Task: estimate the MACE-MPA-0 (machine-learned potential) result for a neutral Mg-on-Zn antisite (site 2 of 2) in MgCdZn4O6 in P2/m (24-atom cell, from the pure elements).
Answer: defect formation energy -2.84 eV

Q: What does LDA give for a neutral Cl vacancy in hexagonal CsMgCl3 in P63/mmc (30-atom cell, from the pure elements) (remark: doubtful: it includes the strain energy of another functional's geometry)?
A: The defect formation energy is 5.22 eV.

Task: estimate the LDA result for a neutral Pd-on-Zr antisite (10-fold site) in Zr2PdNiSn2 in R3m (24-atom cell, from the pure elements) (remark: doubtful: it includes the strain energy of another functional's geometry).
Answer: defect formation energy 3.51 eV

Task: estimate the WC result for a neutral oxygen interstitial in HfTi₂VO₈ in P2/m, No. 10 (24-atom supercell, referenced to the pure elements) (remark: doubtful: it includes the strain energy of another functional's geometry).
Answer: defect formation energy 1.28 eV